Simulation summary

* (EtCp)Ir(CHD)/CH3CH2I/H2 thermal ALD process for Ir on Ir(111), doses: 10 Pa for 2 s then 100 Pa for 10 s then 100 Pa for 10 s, with 5 s purges, chd: 1,3-cyclohexadiene: a mean-field microkinetic model on optB88-vdW//rev-vdW-DF2 (worse than guessing on published processes) (remark: this model missed its lab check; the model has no sink for the precursor's carbon, so any that stays limits growth; no growth of Ir, with solid C favoured; that may be false, as this functional puts deposition too far uphill) net Ir gain per ALD cycle at a substrate temperature of 200 °C 0.00 atoms/nm², net Ir gain per ALD cycle at a substrate temperature of 300 °C 0.00 atoms/nm²